Crystal, Space group, Case, Method, Remark, Substitution energy [eV]
ScRuGa3, Pm-3m, "Sn substituting for Ga (14-fold site), 1 in 18", r²SCAN, -, 0.0
Cr4NiGaS8, I-4m2, "Se substituting for S (next to 3 Cr and 1 Ni), 1 in 16", GGA-PBEsol, -, 0.5
magnesium tetraboride (MgB4), Pnma, "Cu substituting for B (6-fold site), 1/32 substitution", SevenNet-l3i5 (machine-learned potential), -, 2.0
Ga5AlNP5, Pm, "In substituting for Ga (site 4 of 5), 1 in 10", r²SCAN, -, 0.6
Rh4Y2MgP3, C222, "As substituting for P (8-fold site), 1/9 substitution", r2SCAN-L, doubtful: it includes the strain energy of another functional's geometry, 0.0
Al3Ru2, I4/mmm, "Au substituting for Al (next to 6 Al and 8 Ru), 1/15 substitution", GGA-PBEsol, -, 2.2
B20 RuGe, P213, "In substituting for Ru, 1/16 substitution", PET-OMat-S (machine-learned potential), -, 1.3
VNbTa2N4, P-6m2, "B substituting for N (next to 3 Ta and 3 V), 1/16 substitution", HSE, doubtful: it includes the strain energy of another functional's geometry, 2.8
Y4Ge2N, I4/mmm, "As substituting for Ge, 1 in 10", DFT-LDA, doubtful: it includes the strain energy of another functional's geometry, -0.8
HgCd3Mg2S6, Cm, "Bi substituting for S (next to 3 Cd and 1 Mg), 1/18 substitution", GGA-PBEsol, -, 3.3
CdPb2S3, Imm2, "Se substituting for S (4-fold site), 1/15 substitution", r²SCAN, -, 0.1
PtRuTa2, I4/mmm, "Co substituting for Ru, 1/8 substitution", r2SCAN+rVV10, -, 0.8
Sn3GeSSe7, P3m1, "As substituting for Se (site 6 of 7), 1 in 21", PBEsol+D3(BJ), doubtful: it includes the strain energy of another functional's geometry, 1.6
MgZn2WO6, R3, "Cu substituting for Zn (3-fold site), 1 in 8", r2SCAN+D3(BJ), "doubtful: the run may have ended in a false, metastable or unconverged electronic or spin state", 2.6
Hf5Ge3, P63/mcm, "Pb substituting for Hf (8-fold site), 1 in 20", PET-OMat-S (machine-learned potential), -, 3.1
rhombohedral arsenic telluride, -, "P substituting for As, 1/14 substitution", HSE06+D3(BJ), -, 0.5
Cd5OS4, I-4m2, "Te substituting for S (site 2 of 2), 1/12 substitution", MACE-MPA-0 (machine-learned potential), -, 0.7
AlTi3C, R-3m, "S substituting for C, 1/7 substitution", r²SCAN, -, 0.9
pyrochlore calcium pyroniobate, -, "Rh substituting for Nb, 1/8 substitution", r²SCAN, -, 8.5
PtScMg, P31m, "Pd substituting for Pt (next to 6 Mg and 3 Sc), 1/18 substitution", r²SCAN, -, 0.9
pyrochlore indium disilicate, -, "Ga substituting for Si, 1/8 substitution", GGA-PBEsol, -, 4.5
barium aluminate (BaAl2O4), P6322, "H substituting for O (5-fold site), 1/24 substitution", SevenNet-0 (machine-learned potential), -, 5.0
Bi2Ca2O7, Imma, "Ti substituting for Bi (site 2 of 2), 1/8 substitution", r²SCAN, -, -5.7
RhMgSr2O6, R-3, "Eu substituting for Sr, 1/6 substitution", GGA-PBEsol, not the ground state; doubtful, -1.5